Computed values

Crystal, Symmetry, Functional, Result
CdVO3Cl, Pnma, HSE, computed band gap 4.13 eV
Li2WO4, Fd-3m, r2SCAN+U, computed least direct gap 5.33 eV